compound & case & theory & remark & isotropic Ga-69 hyperfine coupling of the atom with the most spin (charge state 0) [MHz] \\
\hline
N vacancy near the heterointerface of Al0.25Ga0.75N grown pseudomorphically on GaN(0001) & GaN (000-1) N-face against Al0.25Ga0.75N, interface 2, 6.2 Å into GaN, site bonded to 4 Ga & hybrid DFT (HSE06) & one site in one model; this method missed its lab check & 807.8 \\